Calculated properties

Crystal	Space group	System	Method	Theoretical direct band gap [eV]
aluminum gallium selenide AlGaSe$_5$	I-4	P = 1 GPa	hybrid DFT (HSE06)	2.488